First-principles data

| Crystal | Space group | Functional | Result |
|---|---|---|---|
| Sn3ZnRh4La2 | P-4m2, #115 | r²SCAN | interband part of Im ε(ω) at a photon energy of 0.5 eV 67; interband part of Im ε(ω) at a photon energy of 0.75 eV 47; interband part of Im ε(ω) at a photon energy of 1 eV 32; interband part of Im ε(ω) at a photon energy of 1.25 eV 23; interband part of Im ε(ω) at a photon energy of 1.5 eV 17; interband part of Im ε(ω) at a photon energy of 2 eV 18 |
| Ga5IrY3 | P-62m, #189 | r²SCAN | interband part of Im ε(ω) at a photon energy of 0.5 eV 47; interband part of Im ε(ω) at a photon energy of 0.75 eV 25; interband part of Im ε(ω) at a photon energy of 1 eV 23; interband part of Im ε(ω) at a photon energy of 1.25 eV 22; interband part of Im ε(ω) at a photon energy of 1.5 eV 16; interband part of Im ε(ω) at a photon energy of 2 eV 20 |
| AgYSi2 | Cmcm, #63 | r²SCAN | interband part of Im ε(ω) at a photon energy of 3 eV 16; interband part of Im ε(ω) at a photon energy of 5 eV 8.0 |
| CuNi2Hf2 | Immm, #71 | r²SCAN | interband part of Im ε(ω) at a photon energy of 0.5 eV 53; interband part of Im ε(ω) at a photon energy of 0.75 eV 38; interband part of Im ε(ω) at a photon energy of 1 eV 40; interband part of Im ε(ω) at a photon energy of 1.25 eV 34; interband part of Im ε(ω) at a photon energy of 1.5 eV 28; interband part of Im ε(ω) at a photon energy of 2 eV 21 |
| RuY2F2 | I4/mmm, #139 | r²SCAN | interband part of Im ε(ω) at a photon energy of 3 eV 6.9; interband part of Im ε(ω) at a photon energy of 5 eV 3.7 |
| PtTbP | P-6m2, #187 | r²SCAN | interband part of Im ε(ω) at a photon energy of 3 eV 8.5; interband part of Im ε(ω) at a photon energy of 5 eV 11 |
| Pd7Mg3 | C2/m, #12 | r²SCAN | interband part of Im ε(ω) at a photon energy of 0.5 eV 62; interband part of Im ε(ω) at a photon energy of 0.75 eV 40; interband part of Im ε(ω) at a photon energy of 1 eV 29; interband part of Im ε(ω) at a photon energy of 1.25 eV 27; interband part of Im ε(ω) at a photon energy of 1.5 eV 24; interband part of Im ε(ω) at a photon energy of 2 eV 20 |
| CaLaGa4 | Immm | r²SCAN | interband part of Im ε(ω) at a photon energy of 0.5 eV 21; interband part of Im ε(ω) at a photon energy of 0.75 eV 38; interband part of Im ε(ω) at a photon energy of 1 eV 30; interband part of Im ε(ω) at a photon energy of 1.25 eV 28; interband part of Im ε(ω) at a photon energy of 1.5 eV 23; interband part of Im ε(ω) at a photon energy of 2 eV 15 |
| Sr2Rh2Sb | C2/c | r²SCAN | interband part of Im ε(ω) at a photon energy of 3 eV 8.7; interband part of Im ε(ω) at a photon energy of 5 eV 5.1 |
| Sr6Au5Bi | Cmmm | r²SCAN | interband part of Im ε(ω) at a photon energy of 0.5 eV 49; interband part of Im ε(ω) at a photon energy of 0.75 eV 22; interband part of Im ε(ω) at a photon energy of 1 eV 14; interband part of Im ε(ω) at a photon energy of 1.25 eV 18; interband part of Im ε(ω) at a photon energy of 1.5 eV 21; interband part of Im ε(ω) at a photon energy of 2 eV 11 |
| Sc2PtAg | P4/mmm | r²SCAN | interband part of Im ε(ω) at a photon energy of 0.5 eV 45; interband part of Im ε(ω) at a photon energy of 0.75 eV 26; interband part of Im ε(ω) at a photon energy of 1 eV 13; interband part of Im ε(ω) at a photon energy of 1.25 eV 9.4; interband part of Im ε(ω) at a photon energy of 1.5 eV 9.3; interband part of Im ε(ω) at a photon energy of 2 eV 6.2 |
| Ga3Ba | P63/mmc, #194 | r²SCAN | interband part of Im ε(ω) at a photon energy of 0.5 eV 70; interband part of Im ε(ω) at a photon energy of 0.75 eV 40; interband part of Im ε(ω) at a photon energy of 1 eV 24; interband part of Im ε(ω) at a photon energy of 1.25 eV 20; interband part of Im ε(ω) at a photon energy of 1.5 eV 18; interband part of Im ε(ω) at a photon energy of 2 eV 11 |
| Zn3MgBa | P42/mmc, #131 | r²SCAN | interband part of Im ε(ω) at a photon energy of 0.5 eV 91; interband part of Im ε(ω) at a photon energy of 0.75 eV 35; interband part of Im ε(ω) at a photon energy of 1 eV 25; interband part of Im ε(ω) at a photon energy of 1.25 eV 22; interband part of Im ε(ω) at a photon energy of 1.5 eV 16; interband part of Im ε(ω) at a photon energy of 2 eV 18 |
| Al3Ag6Sr2 | R-3c, #167 | r²SCAN | interband part of Im ε(ω) at a photon energy of 3 eV 10; interband part of Im ε(ω) at a photon energy of 5 eV 4.1 |
| PdIrZrHf | F-43m, #216 | r²SCAN | interband part of Im ε(ω) at a photon energy of 3 eV 6.0; interband part of Im ε(ω) at a photon energy of 5 eV 15 |
| Ca3AgIn2 | Cmmm | r²SCAN | interband part of Im ε(ω) at a photon energy of 3 eV 7.8; interband part of Im ε(ω) at a photon energy of 5 eV 3.8 |